RuCo2NiSi8 (Cm), +2% uniaxial strain along [001], other dimensions held | GGA-PBEsol | mean distance to the nearest neighbour 2.330 Å | shortest distance from Ru to its first shell of neighbours 2.413 Å | longest distance from Ru to its first shell of neighbours 2.463 Å